DFT results

r2SCAN run on La2Pd3PtIn2 [P3m1] finished: resistivity times mean free path along worst axis = 34.3 ×10⁻¹⁶ Ω m²
r2SCAN run on Ti2Sb [P4/nmm] finished: resistivity times mean free path along worst axis = 176 ×10⁻¹⁶ Ω m²
r2SCAN run on Ca8Pd2Zn [Cm] finished: resistivity times mean free path along worst axis = 33.8 ×10⁻¹⁶ Ω m²
r2SCAN run on BaAgAl2Sn [I4mm] finished: resistivity times mean free path along worst axis = 126 ×10⁻¹⁶ Ω m²
r2SCAN run on Ti2GaC [R3m] finished: resistivity times mean free path along worst axis = 124 ×10⁻¹⁶ Ω m²
r2SCAN run on Sc2HfRu3Ge3 [Amm2] finished: resistivity times mean free path along worst axis = 144 ×10⁻¹⁶ Ω m², spin polarisation of current = 2 %
r2SCAN run on Nb4ZnGa [P4/mcc] finished: resistivity times mean free path along worst axis = 21.7 ×10⁻¹⁶ Ω m²
r2SCAN run on VCr5Mn6 [Cmmm] finished: resistivity times mean free path along worst axis = 12.8 ×10⁻¹⁶ Ω m², spin polarisation of current = 77 %
r2SCAN run on WPt2 [Cmcm] finished: resistivity times mean free path along worst axis = 31.5 ×10⁻¹⁶ Ω m²
r2SCAN run on CaFeNiGe2 [I-4m2] finished: resistivity times mean free path along worst axis = 127 ×10⁻¹⁶ Ω m²
r2SCAN run on Ba2Pd4GaGe3 [P-4m2] finished: resistivity times mean free path along worst axis = 27.5 ×10⁻¹⁶ Ω m²
r2SCAN run on LaIrCuGa2 [P4/nmm] finished: resistivity times mean free path along worst axis = 17.6 ×10⁻¹⁶ Ω m²
r2SCAN run on Y3Mg2Pt3In [Amm2] finished: resistivity times mean free path along worst axis = 31.6 ×10⁻¹⁶ Ω m²
r2SCAN run on ZrVB3 [Cmcm] finished: resistivity times mean free path along worst axis = 27.4 ×10⁻¹⁶ Ω m²
r2SCAN run on Sr2Au3Al4Sn [P-4m2] finished: resistivity times mean free path along worst axis = 27.8 ×10⁻¹⁶ Ω m²
r2SCAN run on LaRuSn3 [I4mm] finished: resistivity times mean free path along worst axis = 29.4 ×10⁻¹⁶ Ω m²
r2SCAN run on Pd2PtBi [Pmma] finished: resistivity times mean free path along worst axis = 31.3 ×10⁻¹⁶ Ω m²
r2SCAN run on Ti3Sb2 [Pnma] finished: resistivity times mean free path along worst axis = 53.5 ×10⁻¹⁶ Ω m²
r2SCAN run on NbCo3 [R-3m] finished: resistivity times mean free path along worst axis = 18.2 ×10⁻¹⁶ Ω m², spin polarisation of current = -20 %
r2SCAN run on Ca2Rh2Sn3 [C2/m] finished: resistivity times mean free path along worst axis = 28.8 ×10⁻¹⁶ Ω m²
r2SCAN run on La2Cu4AuGe3 [P-4m2] finished: resistivity times mean free path along worst axis = 28.1 ×10⁻¹⁶ Ω m²
r2SCAN run on ScGa2 [Imma] finished: resistivity times mean free path along worst axis = 16.2 ×10⁻¹⁶ Ω m²
r2SCAN run on CaAg4Al [Cmmm] finished: resistivity times mean free path along worst axis = 16.1 ×10⁻¹⁶ Ω m²
r2SCAN run on PtGe4 [P4/nbm] finished: resistivity times mean free path along worst axis = 13.6 ×10⁻¹⁶ Ω m²